Calculated properties

gaseous Rh(C5Me5)(C2H4), name: (ethylene)(pentamethylcyclopentadienyl)rhodium
functional: G0W0@ωB97X-D3(BJ)//ωB97X-D3(BJ)
remark: not checked against measurements
binding energy of occupied level 19, counted from the highest, with levels of like energy grouped: 16.9 eV
binding energy of occupied level 20, counted from the highest, with levels of like energy grouped: 18.4 eV
binding energy of occupied level 21, counted from the highest, with levels of like energy grouped: 20.1 eV
binding energy of occupied level 22, counted from the highest, with levels of like energy grouped: 22.9 eV
binding energy of occupied level 23, counted from the highest, with levels of like energy grouped: 22.9 eV
binding energy of occupied level 24, counted from the highest, with levels of like energy grouped: 24.3 eV